Zr4Ga2S (zirconium gallium sulfide) (C2/m) | r2SCAN, for the best-conducting or the mean polarisation (remark: above a zero of ε1 at 0.85 eV that is too damped to count) | lowest plasmon energy (best-conducting or mean polarization): 16.89 eV